Computed values

[optB88-vdW//rev-vdW-DF2] BH3* → BH2* + H* on Mo(110) precovered with 10.7 O/nm², cell cross-section 1.12 nm^2 (remark: the same calculation in rev-vdW-DF2 missed its lab check on clean surfaces' barriers; the layer rearranges into a higher form than its reference, and a lower one may exist; the layer rearranges into a lower form than its reference; the layer has a lower arrangement that the search missed; the barrier may be far too high, as the path may not begin at the reactant's lowest pose; the barrier may be too low, as DFT didn't follow the whole path): ETS − E(separately adsorbed products) = 1.04 eV
[rev-vdW-DF2] reaction Si2H6* → 2 SiH3* on Si-terminated C54-TiSi2(111) precovered with 3.7 N(CH3)2 per nm², cell cross-section 1.36 nm^2 (remark: this method missed its lab check on clean surfaces' barriers; the layer rearranges into a higher form than its reference, and a lower one may exist): ETS − E(separately adsorbed products) = 0.87 eV, energy of the activated complex relative to the reactant in the gas phase = 0.46 eV
[rev-vdW-DF2] the reaction SiHCl3* → SiCl3* + H* on Si-terminated tetragonal MoSi2(112) precovered with 12.1 O per nm², 1.24 nm² cell (remark: this method missed its lab check on clean surfaces' barriers; the surface itself rearranges; the layer rearranges into a lower form than its reference; the layer has a lower arrangement that the search missed; may include a further rebuilding of the surface; only an estimate, as no saddle converged): ETS − E(separately adsorbed products) = 1.29 eV
[rev-vdW-DF2] the reaction NH* → H* + N* on Rh(111) precovered with 13.9 F per nm², 1.01 nm² cell (remark: this method missed its lab check on clean surfaces' barriers; an adsorbed atom has sunk below the surface): ETS − E(separately adsorbed products) = 0.77 eV
[RPBE//rev-vdW-DF2] the reaction RuF* → Ru* + F* on Ru(0001) precovered with 23.6 B per nm², 1.02 nm² cell (remark: the surface itself rearranges; the layer rearranges into a lower form than its reference; the layer has a lower arrangement that the search missed; the search may have missed a lower arrangement of the layer; only an estimate, as no saddle converged; the top lies below the separated reactants or products): ETS − E(separately adsorbed products) = 0.70 eV
[RPBE//rev-vdW-DF2] the reaction ScCl* → Sc* + Cl* on Al/Sc-terminated Al3Sc(111) precovered with 12.1 N per nm², 1.16 nm² cell (remark: the surface itself rearranges; the layer rearranges into a higher form than its reference, and a lower one may exist; the layer rearranges into a lower form than its reference; the layer has a lower arrangement that the search missed; the barrier may be too high, as the path starts above the reactants' lowest state; may include a further rebuilding of the surface): ETS − E(separately adsorbed products) = 1.10 eV
[RPBE//rev-vdW-DF2] reaction Si2H6* → 2 SiH3* on Ni/Si-terminated NiSi(111) precovered with 2.6 Si per nm², cell cross-section 1.16 nm^2: ETS − E(separately adsorbed products) = 2.05 eV, energy of the activated complex relative to the reactant in the gas phase = 1.29 eV